Calculated properties

At the DFT (r2SCAN) level, Rb2LiLa(BO3)2 (P21/c) shows an electrons per atom (filled shells, Rb 4p) of 5.9, a band centre from the valence band top (filled shells, Rb 4p) of -9.46 eV, an electrons per atom (filled shells, La 5d) of 1.1, a band centre from the valence band top (filled shells, La 5d) of -2.47 eV, an electrons per atom (filled shells, La 4f) of 0.2 and a band centre from the valence band top (filled shells, La 4f) of -1.57 eV. At the r2SCAN+rVV10 level, triclinic C15H18N2O3 (P-1) shows an electrons per atom (filled shells, N 2p) of 3.1 and a band centre from the valence band top (filled shells, N 2p) of -5.89 eV. According to DFT (r2SCAN), tetragonal WRu4Al3 (I4/mmm) has an electrons per atom (filled shells, W 5d) of 4.5, a band centre from the Fermi level (filled shells, W 5d) of -3.74 eV, an electrons per atom (filled shells, Ru 4d) of 7.5, a band centre from the Fermi level (filled shells, Ru 4d) of -2.57 eV, an electrons per atom (filled shells, Al 3p) of 2.1 and a band centre from the Fermi level (filled shells, Al 3p) of -3.81 eV. According to DFT (r2SCAN), C15 Laves phase GdRu2 has an electrons per atom (filled shells, Gd 5d) of 2.1, a band centre from the Fermi level (filled shells, Gd 5d) of -2.31 eV, an electrons per atom (filled shells, Gd 4f) of 7.0, a band centre from the Fermi level (filled shells, Gd 4f) of -4.74 eV, an electrons per atom (filled shells, Ru 4d) of 7.2 and a band centre from the Fermi level (filled shells, Ru 4d) of -2.43 eV. According to DFT (r2SCAN), cubic Rb2KAsF6 (Fm-3m) has an electrons per atom (filled shells, As 4p) of 1.2, a band centre from the valence band top (filled shells, As 4p) of -5.55 eV, an electrons per atom (filled shells, F 2p) of 5.7 and a band centre from the valence band top (filled shells, F 2p) of -3.73 eV. At the DFT (r2SCAN) level, hexagonal ScRhSn (P6_3/mmc) shows an electrons per atom (filled shells, Sn 5p) of 2.9 and a band centre from the Fermi level (filled shells, Sn 5p) of -3.23 eV. According to DFT (r2SCAN), V3SiC2 (P63/mmc) has an electrons per atom (filled shells, V 3d) of 3.9, a band centre from the Fermi level (filled shells, V 3d) of -3.34 eV, an electrons per atom (filled shells, Si 3p) of 2.8, a band centre from the Fermi level (filled shells, Si 3p) of -4.34 eV, an electrons per atom (filled shells, C 2p) of 3.3 and a band centre from the Fermi level (filled shells, C 2p) of -4.86 eV. According to r2SCAN+rVV10, orthorhombic copper antimony ditelluride (CuSbTe2) (Pnma) has an electrons per atom (filled shells, Cu 3d) of 9.8, a band centre from the valence band top (filled shells, Cu 3d) of -2.56 eV, an electrons per atom (filled shells, Sb 5s) of 1.9, a band centre from the valence band top (filled shells, Sb 5s) of -9.28 eV, an electrons per atom (filled shells, Sb 5p) of 2.8 and a band centre from the valence band top (filled shells, Sb 5p) of -3.78 eV. According to r2SCAN+rVV10, BaSr3Pd (Pc) has an electrons per atom (filled shells, Ba 5p) of 6.0, a band centre from the Fermi level (filled shells, Ba 5p) of -14.54 eV, an electrons per atom (filled shells, Pd 4d) of 9.7 and a band centre from the Fermi level (filled shells, Pd 4d) of -3.13 eV. According to DFT (r2SCAN), cubic Ni4Fe4PdS8 (F-43m) has an electrons per atom (filled shells, S 3p) of 4.7 and a band centre from the Fermi level (filled shells, S 3p) of -5.00 eV. At the r2SCAN+U+rVV10 level, monoclinic CuZn(OH)3Cl (P2_1/m) shows an electrons per atom (filled shells, Cu 3d) of 9.2, a band centre from the valence band top (filled shells, Cu 3d) of -3.30 eV, an electrons per atom (filled shells, Zn 3d) of 10, a band centre from the valence band top (filled shells, Zn 3d) of -4.32 eV, an electrons per atom (filled shells, O 2p) of 5.2 and a band centre from the valence band top (filled shells, O 2p) of -3.87 eV. According to DFT (r2SCAN), monoclinic Co2Zn3Ga7 (C2/c) has an electrons per atom (filled shells, Ga 4p) of 2.3 and a band centre from the Fermi level (filled shells, Ga 4p) of -4.10 eV.